Q: What does r²SCAN+rVV10 give for Mg$_{2}$Si$_{2}$PSb$_{3}$ [#5]?
A: The V/N is 27.3 Å^3/atom.

Task: estimate the MGGAC result for Ba$_{2}$MgS$_{2}$I$_{2}$ [#139].
Answer: theoretical band gap E$_{g}$ 3.18 eV